Crystal	Space group	Method	Conduction-band density-of-states effective mass [mₑ]	Nc at 300 K [cm⁻³]	Spacing of the two lowest CBs [eV]	mh* [mₑ]	m*_DOS,h [mₑ]	Effective valence band density of states (300 K) [cm⁻³]
TlZrTaO₆	P4₂nm, No. 102	r2SCAN	0.85	2e+19	0.64	2.2	2.1	7.5e+19
Ag2Zr(PO4)2	P-3	r2SCAN	0.65	1.3e+19	0.95	4.9	14	1.3e+21